## hexagonal Ni7Ge (P-6m2), (0001) in-plane biaxial strain of +2.4%
r2SCAN results
mean density of states in a window of roughly ±0.2 eV centred on E_F: 1.286 states/eV per atom
degree of spin polarisation around E_F: -69.41 %
largest on-site spin moment: 0.810 Bohr magnetons